Simulation summary

## hydroxylated (-111) surface of monoclinic HfO2 with 2.3 terminal OH/nm² and 2.3 bridging OH/nm², band of the skeletal bend at C bonded to Mo and O (mixed with the skeletal bend at Mo bonded to five C and O; the 2nd highest in wavenumber of 3 such; one mode per cell) at the reacting site after the step Mo(CO)6 → Mo(CO)5* + CO, 1.3 nm² cell
r2SCAN+rVV10 results
remark: such values missed their lab check in r2SCAN+rVV10; the product may have lower forms
harmonic frequency: 473 cm^-1
harmonic wavenumber ν̃ of the deuterated analogue (D instead of H): 472 cm^-1

## amorphous SiO2 with 4.1 OH/nm², band of the O-H stretch of OH bonded to Si (2 modes per cell) at the reacting site before the step O-H* + SiHCl3 → O-SiHCl2* + HCl, 1.5 nm² cell
DFT-PBEsol results
remark: such values missed their lab check in r2SCAN+rVV10; one small patch, and a learned potential made the glass
intensity-weighted harmonic frequency ΣI_iω_i/ΣI_i: 3742 cm^-1